Calculated properties

1. hydroxylated m-ZrO2(-111), OH_br density = 4.5 nm⁻² (br = bridging), reaction O-H* + HfCl4 → O-HfCl3* + HCl (first ligand exchange), in-plane supercell area 1.33 nm²: r2SCAN+rVV10 length of the new Hf-O bond in the product 2.00 Å
2. B + Pt system (two neutral atoms in free space), lowest electronic state found, unrestricted calculation: scalar-relativistic PBE0 (remark: unlike r2SCAN's) net number of unpaired spins (0.2 Å apart) 1, net number of unpaired spins (0.25 Å apart) 1
3. monoclinic HfO2 (space group P21/c), Se_O defect, O site with 3 Hf ligands, mean bond length 2.08 Å, net spin moment 0 μB when the charge is +6 and 1 μB when it is +5, metastable geometry at charge +5: r2SCAN (remark: it has rearranged away from the named sites; one charge is never the lowest (negative U); an unsure charge correction; such energies were too low in their lab check) vertical emission energy if radiative (electron capture at charge +6) 2.21 eV
4. Ti (space group P63/mmc), Cu diffusing interstitially: r2SCAN (remark: not checked against measurements; activation energies built on it missed their lab check) migration barrier (in all three dimensions) 0.26 eV
5. TiAl3 (space group I4/mmm), B diffusing interstitially, in the (001) plane, along the fastest direction, B2H6 and H2 at 1 bar each, hypothetical dilute solid solution with no compound phases: PBEsol + harmonic transition-state theory on rescaled r2SCAN geometries and vibrations (remark: not checked against measurements; beyond the dilute limit, so only a formal value) log10 of the permeability in atoms/(m s) (400 °C) 11.7, log10 of the permeability in atoms/(m s) (800 °C) 17.7
6. amorphous In-Ga-Zn-O (In:Ga:Zn = 5:1:3), O atom (bonded to 3 In and 1 Zn; 3.40 Å from the defect) at interstitial H (charge +1; as a hydroxyl; nearest metals In at 2.5 Å, In at 2.7 Å, Zn at 2.8 Å, In at 2.9 Å and In at 3.0 Å): r2SCAN (remark: such values missed their lab check; a learned potential made the glass) quadrupole coupling C_Q of ¹⁷O 1.47 MHz, field-gradient asymmetry η 0.59
7. intermediate of the gas-phase oxidative addition Rh(EtCp) + H2 → RhH2(EtCp), multiplicity = 3, bonds present: both old and new: PBE0-D3(BJ)//ωB97X-D3(BJ) (remark: not checked against measurements) enthalpy at 298 K relative to the separated reactants -82.5 kJ/mol
8. SiC (space group P63mc), F_i at the 90° C-core Shockley partial in the basal plane, 4H polytype, Burgers vector 1/3⟨1-100⟩, line along ⟨11-20⟩, glide plane (0001), core structure: glide set, with the single-period reconstruction, one defect per 12.3 Å of line: dielectric-dependent r2SCAN hybrid on r2SCAN geometries (remark: the same calculation in r2SCAN missed its lab check in Si; the clean core has a lower form, which was corrected for; the core shifts or is rebuilt, so it depends on the defects' spacing) binding energy to the dislocation (positive if they attract, Fermi level at mid-gap, charge +2 at the core and -1 in the bulk) 2.52 eV
9. the aqueous cleavage of the Si-Si bond of Si(OH)3-SiH2OH (a cluster model of silicon) by water, 3 further explicit waters, in pure water, associative path: ωB97M-V/C-PCM//B3LYP-D4 (remark: this method missed its lab check) Gibbs energy barrier at 25 °C (largest rise from the reactants or any minimum reached first) 110.4 kJ/mol, log10 of the Eyring rate per bond in s⁻¹ (25 °C, in pure water) -6.5
10. AlN, Co_Al defect, charge state -1, 3 unpaired electrons: PBEsol (partly with r2SCAN force constants) + T-matrix (remark: not checked against measurements; the defect's scattering is probably a little low; a weak resonance can come from the cell's size; leaves out scattering by the defect's spin or reorientation) resonant phonon-scattering frequency 4.6 THz
11. amorphous SiO2 with one OH group to six Si, containing one interstitial Mo atom, cell average, taking the minimum-energy configuration from each cell: PBEsol on r2SCAN geometries (remark: not checked against measurements; the glass is a bond-switching model; this method may prefer other sites) transition level above valence band (+3/+2) 0.28 eV, transition level above valence band (+2/+1) 1.55 eV
12. LuPdIn (space group P-62m), DFT-r2SCAN optimised crystal structure: r2SCAN + Boltzmann transport with a constant relaxation time (remark: this method missed its lab check on Hall coefficients for a constant mean free path; the mean Hall coefficient's sign depends on the scattering that is assumed; so anisotropic that a polycrystal's value can lie far from the mean) ordinary weak-field Hall coefficient at 295 K (negative if electron-like) (field along a) 1.49 ×10⁻¹⁰ m³/C, ordinary weak-field Hall coefficient at 295 K (negative if electron-like) (field along c) 5.93 ×10⁻¹⁰ m³/C, ordinary weak-field Hall coefficient at 295 K (negative if electron-like) (averaged over directions) 2.97 ×10⁻¹⁰ m³/C
13. otherwise clean Ge(001)-2×1, reaction GeH2* → Ge* + H2(g) (elimination from an adsorbed fragment; the group's H leaves with one of its own H atoms) bridging neighbouring atoms of two dimers in one row (Ge and Ge), 2.56 nm² cell: HSE06-D3(BJ)//r2SCAN+rVV10 (remark: not checked against measurements; other bonds change too; the surface rearranged as it relaxed) reaction energy (to the separated products) 0.49 eV, reaction energy (to the adsorbed products, before desorption) 1.09 eV
14. He + Mg system (two neutral atoms in free space), collision: head-on, energy: CM frame, electronic state: lowest found: scalar-relativistic ωB97M-V (remark: not checked against measurements) distance of closest approach (at 1 eV) 1.831 Å, distance of closest approach (at 3 eV) 1.369 Å, distance of closest approach (at 10 eV) 1.024 Å, distance of closest approach (at 30 eV) 0.768 Å, distance of closest approach (at 100 eV) 0.4964 Å, distance of closest approach (at 300 eV) 0.2866 Å
15. Al_Zr–V_O pair at the 180° domain wall lying in the (100) plane of the polar o-phase (Pca2₁) of ZrO2, with the tetragonal pattern reversed and the polar layers in register, charge +1, defect at (0, 0, 0) and (0.25, -0.25, 0.25) of the non-polar parent's cell, 3-fold O site, one defect per 51 Å² of wall, wall moving with oxygen crossing the cation plane: r2SCAN on r2SCAN+rVV10 geometries (remark: not checked against measurements) barrier for the same area of wall without the defect 0.071 eV
16. amorphous In-Ga-Zn-O (In:Ga:Zn = 1:3:6), Ga atom (bonded to 4 O at 1.79 to 1.88 Å), quenched, defect-free, sample ID 2: LAK on r2SCAN geometries (remark: such values missed their lab check; a learned potential made the glass; the sign means little, as η is near 1) quadrupole coupling C_Q of ⁷¹Ga -13.4 MHz
17. dipolar dissociation (DD) channel e⁻ + TeF2 → F⁻ + [TeF]⁺ + e⁻ (gas phase): B2GP-PLYP-D3(BJ)//ωB97X-D3(BJ) (remark: not checked against measurements) thermochemical threshold energy at 0 K 9.34 eV
18. single Cr atom on freestanding 1H-MoSe2 monolayer with an Se divacancy formed by removing the top and bottom Se atoms of one column: r2SCAN+rVV10 (remark: this method missed its lab check) binding energy (at its deepest site, against the free atom, positive if bound) 2.54 eV, energy relative to the free atom (at the transition state for passing through) -0.16 eV, energy relative to bulk Cr (at its deepest site) 1.20 eV, energy relative to bulk Cr (at the transition state for passing through) 3.59 eV, energy relative to an adatom on the pristine sheet (at its deepest site) -1.39 eV, energy relative to an adatom on the pristine sheet (at the transition state for passing through) 1.00 eV
19. CoSi (space group P213), Mn_Si defect: RPBE (remark: not checked against measurements) formation energy relative to that of Mn's most stable site (extreme Co-rich limit, where a native defect costs no energy) 0.00 eV, formation energy relative to that of Mn's most stable site (extreme Si-rich limit, where a native defect costs no energy) 2.36 eV, formation energy relative to that of Mn's most stable site (chemical potentials midway between their two extremes) 0.64 eV
20. the aqueous cleavage of the Ge-O bond of Ge(OH)3-OSiH3 (a cluster model of SiGe's oxide) by HO2⁻ (keeping its O-O bond), 3 further explicit waters, etchant at 1 mol/L, associative path: r2SCAN-D4/SMD//B3LYP-D4 (remark: this method missed its lab check) Gibbs energy of the reactant complex relative to the separated reactants (25 °C) -14.8 kJ/mol, Gibbs energy of the first transition state relative to the separated reactants (Ge-O forms, 25 °C) 4.4 kJ/mol, Gibbs energy of the intermediate relative to the separated reactants (adduct, 25 °C) -29.7 kJ/mol, Gibbs energy of the second transition state relative to the separated reactants (Ge-O breaks, 25 °C) 11.2 kJ/mol, Gibbs energy of the product complex relative to the separated reactants (25 °C) -15.4 kJ/mol
21. an antiparallel bilayer of HfS2 on H-MoTe2 in AbA CbA stacking, sites lettered from the bottom, anions in capitals, strained to a common lattice: r2SCAN+rVV10 (remark: not checked against measurements; rough, as the gap is nearly or fully closed) energy relative to AbA BaC stacking -8.35 meV per unit cell, interlayer spacing between the facing atomic planes 3.284 Å, electrostatic potential step (vacuum above minus below) -162.0 mV, interlayer shear mode of rigid layers 14.6 cm-1, interlayer breathing mode of rigid layers 27.2 cm-1, electron transfer from the lower layer to the upper 4.56 ×10¹² cm⁻²
22. CH2CHCCH(ads) → CH2CHCC(ads) + H(ads) on CoAl(110) with mixed Al/Co termination: rev-vdW-DF2 (remark: this method missed its lab check) activation barrier from the adsorbed reactant 0.92 eV, energy of the transition state relative to the gas-phase reactant -2.21 eV
23. In2O3 in the amorphous state, In atom (bonded to 5 O and 1 H; to 5 O without the defect; 2.21 Å from the defect) at an O vacancy holding one H (charge +1; as H on metal; the missing O was bonded to 4 In; nearest metals In at 2.0 Å, In at 2.5 Å, In at 2.6 Å, In at 3.0 Å and In at 3.7 Å): r2SCAN (remark: not checked against measurements; a learned potential made the glass; without the cell's charged background, about 0.2 eV higher per unit of positive charge; with the core hole its sign may differ) initial-state In 1s binding-energy shift (relative to its element's mean in the defect-free film) 0.19 eV, initial-state In 1s binding-energy shift (relative to the same atom without the defect) 0.04 eV
24. gaseous GeOF2, name: difluorooxogermanium: CCSD(T)//ωB97X-D3(BJ) vertical ionization energy 12.09 eV
25. CF2O on Co(0001): rev-vdW-DF2 (remark: this method missed its lab check) adsorption energy (negative if bound) -0.51 eV, formation energy (against H2O(g), CH4(g), HF(g) and H2(g)) 2.25 eV
26. fragmentation of gaseous MgBr(NH2) into MgBr and NH2⁻ upon electron capture: ωB97M-V//ωB97X-D3(BJ) (remark: not checked against measurements) thermochemical threshold energy at 0 K 2.92 eV
27. gas-phase dissociation ZnEt(CF3)⁻ → ZnEt⁻ + CF3: ωB97M-V//ωB97X-D3(BJ) (remark: not checked against measurements) dissociation energy at 0 K 2.66 eV
28. aqueous conversion of [Fe(C6H5O2)(H2O)4]²⁺ (octahedral, sextet, ligand bound by 1 phenolic O and 1 phenolic OH, protonated at coordinated phenolic O) to [Fe(C6H5O2)(H2O)5]²⁺ (octahedral, sextet, ligand bound by 1 phenolic O, protonated at phenolic O), balanced by liquid water; ligand, in any protonation state: catecholate: LC-ωPBE-D3(BJ)/SMD//B3LYP-D4 with no outer waters (remark: not checked against measurements; a ligand is largely a radical, so the oxidation state is only formal) standard Gibbs energy change at 25 °C 18.0 kJ/mol
29. Si(100)-(2×1) slab fully Cl-capped at the dimers, one Cl per dimer atom, etch step (*Ge)(*Si)(*SiCl)SiCl + HCl(g) → (*Ge)(*Si)SiCl2 + *SiHCl (HCl breaking the Si-Si dimer bond; Ge in place of one of the site's Si neighbours), 1.18 nm² slab cell: r2SCAN+rVV10 (remark: not checked against measurements) adsorption energy before reaction (negative if bound) -0.15 eV, reaction energy (from the separated reactants to the product) -0.12 eV
30. amorphous InGaZnO4 (cooled at 3 K/ps), Ga atom (bonded to 5 O; 3.54 Å from the defect) at an O vacancy holding one H (charge -1; as H on metal; the missing O was bonded to 1 Ga and 3 Zn; nearest metals Zn at 2.0 Å, Ga at 2.0 Å, In at 2.1 Å, Zn at 2.8 Å and Ga at 2.9 Å): LAK on r2SCAN geometries (remark: such values missed their lab check; a learned potential made the glass; metals trap two of the electrons, and in HSE06 such forms are almost never as stable as charge +1) quadrupole coupling C_Q of ⁷¹Ga -11.1 MHz
31. the first transition state in the aqueous cleavage of the Si-O bond of Si(OSiH3)2(OH)-OH (a cluster model of SiO2) by F⁻, 3 further explicit waters, etchant at 1 mol/L, associative path; at this point: Si-F forms: ωB97M-V/SMD//B3LYP-D4 Si-O Wiberg bond order (bond to the leaving group) 0.74, intrinsic atomic orbital charge on the central Si 1.89 e, intrinsic atomic orbital charge on the leaving O -0.92 e, Si-F Wiberg bond order (forming bond) 0.24
32. tetragonal (P42/nmc) ZrO2 with N on 6.25% of the anion sites and compensating vacancies on 3.12% of the O sites, stress-free, Zr32O58N4 cell: HSE06 (remark: the same calculation in r2SCAN+rVV10 missed its lab check) mean static permittivity (at fixed strain) 46.2, lowest principal static permittivity (at fixed strain) 21.4, middle principal static permittivity (at fixed strain) 52.3, highest principal static permittivity (at fixed strain) 65.0